Computed values

According to r²SCAN + T-matrix and Boltzmann transport, Cu at the C position (Cu_C) in 3C-SiC (q = +3, off-site relaxation to a geometry resembling Cu_i + neighboring vacancy, w/o free-carrier scattering) (remark: this method missed its lab check on dopants that give free carriers; the defect's scattering is probably a little low; may not be converged in the phonon mesh) has a threshold defect concentration (lowering the lattice thermal conductivity at 300 K by 10%) of 1.7e+18 cm⁻³ and a threshold defect concentration (lowering the lattice thermal conductivity at 300 K by 50%) of 3.6e+19 cm⁻³.